DFT results

r2SCAN with hybrid band edges predicts that a-Al₀.₆Y₀.₄O₁.₂₉N₀.₁₄/GaN (remark: a learned potential made the glass) has a valence band offset of GaN with respect to Al₀.₆Y₀.₄O₁.₂₉N₀.₁₄ of 0.839 eV.
r2SCAN+rVV10 with HSE06 band edges predicts that ML HfS₂ supported on ZrTe₂ (remark: this method failed a lab check: a barrier's change between two contacts, against spectra) has a Schottky barrier Φ_n of 0.293 eV and a Schottky barrier Φ_p of 1.76 eV.
r2SCAN+rVV10 gives I41/a NbO2(100) on P63/mmc MoTe2(0001) an ideal work of separation of 0.35 J m-2, a shortest interatomic distance across the interface of 3.24 angstrom and an interface dipole potential step ΔV of -0.50 eV.
r2SCAN+rVV10 predicts that I41/amd Zr9S2(001) on Fm-3m MgS(100) has a shortest interatomic distance across the interface of 2.62 angstrom and an interface dipole potential step ΔV of 0.64 eV.